DFT results

We ran r2SCAN+rVV10 on the band of the O-H stretch of hydrogen-bonded OH bonded to Hf and Si (one mode per cell) at the reacting site after the step O-H* + (O)2Hf(NEtMe)2* → (O)3Hf(NEtMe)* + HNEtMe (earlier: Hf(NEtMe)4 binds at O-H and loses NEtMe as HNEtMe, then the grafted group loses NEtMe as HNEtMe to another O-H) on amorphous SiO2 with 4.1 OH per nm² (1.5 nm² cell) (remark: such values missed their lab check in r2SCAN+rVV10; one small patch, and a learned potential made the glass; the product may have lower forms; rough for a hydrogen-bonded group) and found that its anharmonic wavenumber estimated from a Morse potential is 3360 cm^-1.

When the band of the O-H stretch of weakly hydrogen-bonded OH bonded to Ga (one mode per cell) at the reacting site before the step O-H* + AlMe3 → O-AlMe2* + CH4 on a-InGaZnO4 (6.9 OH/nm²) (1.2 nm² cell) is calculated with r2SCAN+rVV10 (remark: such values missed their lab check in r2SCAN+rVV10; one small patch, and a learned potential made the glass; rough for a hydrogen-bonded group), the anharmonic wavenumber estimated from a Morse potential is 3491 cm^-1.